Calculated properties

compound & case & functional & remark & initial-state contribution to the Zn 1s binding energy shift from the average over Zn atoms in the defect-free film [eV] & Zn 1s binding energy shift in the initial-state approximation, relative to the same atom without the defect [eV] \\
\hline
amorphous phase of InGaZnO4 (3 K/ps quench) & Zn atom (bonded to 4 O; 3.87 Å from the defect) at an O vacancy (charge 0; the missing O was bonded to 1 Ga and 3 Zn; nearest metals Ga at 1.6 Å, Zn at 1.8 Å, Zn at 1.8 Å, Zn at 3.1 Å and Ga at 3.4 Å) & r²SCAN & not checked against measurements; a learned potential made the glass; with the core hole its sign may differ & -0.28 & -0.04 \\